Computed values

phosphorus impurity occupying silicon site 3 in plane 5, surrounded by 4 Si, at an amorphous Ti<sub>0.50</sub>Si<sub>0.50</sub> contact on silicon (wide sample 3)
functional: r²SCAN (VASP, unrelaxed)
energy of segregation from the bulk: -0.271 eV
electron barrier height shift: -0.318 eV